{"formula": "bare NiAl(110) versus amorphous HfO2 with 6.7 OH per nm²", "case": "initial uptake of tetrakis(tert-butoxo)hafnium with no inhibitor, 10 Pa precursor partial pressure", "xc": "transition-state theory on r2SCAN+rVV10 (no better than guessing on published processes)", "remark": "this method missed its lab check on sticking probabilities; first steps on ideal surfaces, not a film's selectivity; one patch of a glass that a learned potential made; this approach missed its lab check on selectivity; uptake on NiAl(110) may be too high", "log₁₀(r(NiAl(110))/r(HfO2)), T = 150 °C": 0.0, "log₁₀(r(NiAl(110))/r(HfO2)), T = 250 °C": -0.7, "log₁₀(r(NiAl(110))/r(HfO2)), T = 350 °C": -2.3}